First-principles data

DFT (r2SCAN) run on Ba5Ga2Al3Pb (P-6m2) finished: wavelength of the dip in R(λ) = 500 nm, R_min at the reflectivity dip = 46 %
DFT (r2SCAN) run on LaMg2Pd2Ga2 (R-3m) finished: wavelength of the dip in R(λ) = 530 nm, R_min at the reflectivity dip = 40 %
DFT (r2SCAN) run on V2CrFe (P4/mmm) finished: wavelength of the dip in R(λ) = 690 nm, R_min at the reflectivity dip = 52 %
DFT (r2SCAN) run on ScMg2Ga6 (P6/mmm) finished: wavelength of the dip in R(λ) = 670 nm, R_min at the reflectivity dip = 70 %
DFT (r2SCAN) run on RbKAl2Sn2 (P4mm) finished: wavelength of the dip in R(λ) = 440 nm, R_min at the reflectivity dip = 45 %
DFT (r2SCAN) run on Sr3Au4Zn2 (C2/m) finished: wavelength of the dip in R(λ) = 480 nm, R_min at the reflectivity dip = 51 %
DFT (r2SCAN) run on CuAsO3 (R-3) finished: wavelength of the dip in R(λ) = 450 nm, R_min at the reflectivity dip = 18 %
DFT (r2SCAN) run on Sc5ZrPd4 (P4/mmm) finished: wavelength of the dip in R(λ) = 400 nm, R_min at the reflectivity dip = 27 %